According to HSE06 on r2SCAN geometries, an O atom (bonded to 3 In and 1 Ga; 3.02 Å from the defect) at an O vacancy (charge 0; the missing O was bonded to 2 In and 1 Zn; nearest metals In at 1.8 Å, In at 1.9 Å, Zn at 2.0 Å, Ga at 3.0 Å and Zn at 3.4 Å) in a-InGaZnO₄ obtained at a quenching rate of 3 K ps⁻¹ (remark: such values missed their lab check; a learned potential made the glass) has a quadrupole coupling C_Q of ¹⁷O of 2.25 MHz.
At the HSE06 on r2SCAN geometries level, an O atom (bonded to 1 In, 1 Ga and 2 Zn; 3.30 Å from the defect) at interstitial H (charge +1; as a hydroxyl; nearest metals In at 2.6 Å, Zn at 2.6 Å, In at 2.6 Å, In at 2.6 Å and In at 2.7 Å) in amorphous oxide with a metal composition of In:Ga:Zn = 5:1:3 (remark: such values missed their lab check; a learned potential made the glass; the sign means little, as η is near 1) shows a quadrupole coupling C_Q of ¹⁷O of 2.15 MHz.
According to HSE06 on r2SCAN geometries, an O atom (bonded to 2 In and 1 Ga; 3.46 Å from the defect) at interstitial H (charge -1; as a hydroxyl; nearest metals Zn at 2.4 Å, Zn at 2.6 Å, Ga at 2.7 Å, In at 2.8 Å and In at 2.8 Å) in amorphous oxide with a metal composition of In:Ga:Zn = 4:2:3 (remark: such values missed their lab check; a learned potential made the glass; metals trap two of the electrons, and in HSE06 such forms are almost never as stable as charge +1) has a quadrupole coupling C_Q of ¹⁷O of 2.41 MHz.
According to DFT (r2SCAN), an O atom (bonded to 4 In; to 5 In without the defect; 2.92 Å from the defect) at interstitial H (charge -1; as a hydroxyl; nearest metals In at 2.4 Å, In at 2.6 Å, In at 2.7 Å, In at 2.8 Å and Ga at 3.1 Å) in a-InGaO (In:Ga = 2:1) (remark: such values missed their lab check; a learned potential made the glass; metals trap two of the electrons, and in HSE06 such forms are almost never as stable as charge +1) has a quadrupole coupling C_Q of ¹⁷O of -2.52 MHz and a field-gradient asymmetry η of 0.20.
According to r2SCAN with semicore states, an O atom (bonded to 2 In, 1 Ga and 1 Zn at 1.87 to 2.43 Å) in amorphous oxide with a metal composition of In:Ga:Zn = 2:1:1 (defect-free, quenched sample 3) (remark: such values missed their lab check; a learned potential made the glass) has a quadrupole coupling C_Q of ¹⁷O of -2.73 MHz.
According to DFT (r2SCAN), an O atom (bonded to 2 In and 1 Ga; 3.05 Å from the defect) at an O vacancy (charge +2; the missing O was bonded to 2 In and 1 Ga; nearest metals In at 2.1 Å, In at 2.2 Å, Ga at 2.2 Å, In at 3.2 Å and In at 3.9 Å) in amorphous oxide with a metal composition of In:Ga:Zn = 4:1:1 (remark: such values missed their lab check; a learned potential made the glass) has a quadrupole coupling C_Q of ¹⁷O of -4.83 MHz and a field-gradient asymmetry η of 0.72.
According to LAK on r2SCAN geometries, an O atom (bonded to 3 Ga; 2.71 Å from the defect) at interstitial H (charge -1; as a hydroxyl; nearest metals Ga at 2.3 Å, Ga at 2.5 Å, Ga at 2.6 Å, Ga at 2.9 Å and Ga at 3.2 Å) in glassy Ga₂O₃ (remark: such values missed their lab check; a learned potential made the glass; metals trap two of the electrons, and in HSE06 such forms are almost never as stable as charge +1; includes a lasting rearrangement of the glass) has a quadrupole coupling C_Q of ¹⁷O of 5.51 MHz.
According to LAK on r2SCAN geometries, an O atom (bonded to 2 In and 2 Zn; to 1 In and 3 Zn without the defect; 2.70 Å from the defect) at an O vacancy (charge +2; the missing O was bonded to 2 In, 1 Ga and 1 Zn; nearest metals In at 1.9 Å, Zn at 2.0 Å, Ga at 2.4 Å, In at 2.6 Å and Zn at 3.2 Å) in amorphous oxide with a metal composition of In:Ga:Zn = 1:1:4 (remark: such values missed their lab check; a learned potential made the glass; the sign means little, as η is near 1) has a quadrupole coupling C_Q of ¹⁷O of -2.39 MHz.
According to DFT (r2SCAN), an O atom (bonded to 3 In and 1 Zn; 3.33 Å from the defect) at an O vacancy (charge 0; the missing O was bonded to 3 In and 1 Zn; nearest metals Zn at 1.6 Å, In at 1.9 Å, In at 2.5 Å, In at 2.9 Å and In at 3.1 Å) in amorphous oxide with a metal composition of In:Ga:Zn = 3:1:2 (remark: such values missed their lab check; a learned potential made the glass; it may ionize in a larger cell; the sign means little, as η is near 1) has a quadrupole coupling C_Q of ¹⁷O of -3.18 MHz and a field-gradient asymmetry η of 0.90.
According to DFT (r2SCAN), an O atom (bonded to 1 In, 1 Ga and 1 Zn; 3.82 Å from the defect) at interstitial H (charge -1; as H on metal; nearest metals Ga at 1.6 Å, In at 2.5 Å, Zn at 3.3 Å, Zn at 3.3 Å and In at 3.3 Å) in amorphous oxide with a metal composition of In:Ga:Zn = 2:2:1 (remark: such values missed their lab check; a learned potential made the glass; usually not the lowest form at this charge) has a quadrupole coupling C_Q of ¹⁷O of 4.51 MHz and a field-gradient asymmetry η of 0.25.
According to LAK on r2SCAN geometries, an O atom (bonded to 1 In and 2 Zn; 3.46 Å from the defect) at an O vacancy holding one H (charge -1; as H on metal; the missing O was bonded to 3 In; nearest metals In at 1.9 Å, In at 2.2 Å, In at 2.4 Å, In at 2.5 Å and Ga at 3.6 Å) in amorphous In-Ga-Zn oxide (In:Ga:Zn = 5:1:6) (remark: such values missed their lab check; a learned potential made the glass; it may ionize in a larger cell; metals trap two of the electrons, and in HSE06 such forms are almost never as stable as charge +1; includes a lasting rearrangement of the glass; the sign means little, as η is near 1) has a quadrupole coupling C_Q of ¹⁷O of -3.09 MHz.
At the DFT (r2SCAN) level, an O atom (bonded to 2 In and 1 Zn; 3.99 Å from the defect) at an O vacancy holding one H (charge -1; as H on metal; the missing O was bonded to 2 In and 2 Zn; nearest metals Zn at 1.9 Å, Zn at 2.0 Å, In at 2.2 Å, In at 2.4 Å and Zn at 3.3 Å) in amorphous In-Zn oxide (In:Zn = 1:2) (remark: such values missed their lab check; a learned potential made the glass; it may ionize in a larger cell; metals trap two of the electrons, and in HSE06 such forms are almost never as stable as charge +1; the sign means little, as η is near 1) shows a quadrupole coupling C_Q of ¹⁷O of -2.10 MHz and a field-gradient asymmetry η of 0.96.
According to LAK on r2SCAN geometries, an O atom (bonded to 1 In and 3 Zn; 3.33 Å from the defect) at an O vacancy (charge 0; the missing O was bonded to 3 In and 1 Zn; nearest metals Zn at 1.8 Å, In at 2.0 Å, In at 2.5 Å, In at 2.7 Å and Zn at 2.8 Å) in a-InZnO (In:Zn = 1:1) (remark: such values missed their lab check; a learned potential made the glass; the sign means little, as η is near 1) has a quadrupole coupling C_Q of ¹⁷O of -1.40 MHz.
According to LAK on r2SCAN geometries, an O atom (bonded to 2 In and 1 Ga at 1.83 to 2.13 Å) in amorphous In-Ga-Zn oxide (In:Ga:Zn = 1:2:1) (defect-free, quenched sample 2) (remark: such values missed their lab check; a learned potential made the glass) has a quadrupole coupling C_Q of ¹⁷O of 4.62 MHz.